| formula | case | theory | remark | shortest Al-Al bond length in the cluster [Å] | nearest-neighbour distance to surface N [Å] | net Hirshfeld spin moment of the cluster [Bohr magnetons] | energy to detach the cluster from the support with its shape held frozen (positive if bound) [eV] |
|---|---|---|---|---|---|---|---|
| cluster of 6 Al atoms on TiN(111) where the next N layer is replaced in full by NH | lowest heaped or upright form | r2SCAN+rVV10 | an idealized termination | 2.50 | 1.89 | 0.6 | 8.45 |